First-principles data

Formula & Space group & Case & Method & Remark & Result & experimental value \\
\hline
Cl1 Na1 & - & (110)-oriented film, about 8 Å thick & HSE06@PBE & - & E_vac − E_VBM 7.39 eV & - \\
Al1 Ga2 N3 & #156 & neutral V_Al defect (site 2 of 2), 36-atom cell & GGA-PBE & - & net magnetic moment of the simulation cell (spin only) 3 μB; highest spin moment of any atom 0.466 μB & - \\
Al1 Ga1 In2 P4 & #156 & - & GGA-PBEsol & - & theoretical widest band gap in the vicinity of the Fermi level 0.877 eV; theoretical energy separation between the highest filled and lowest empty states 0.877 eV & Al0.25Ga0.25In0.5P (alloy, F-43m): band gap = 2.25 eV (disordered alloy, at direct-indirect crossover composition) \\
Br1 Hg2 P1 & #160 & freestanding sheet, 2 layers & LDA & doubtful & work function 5.45 eV & - \\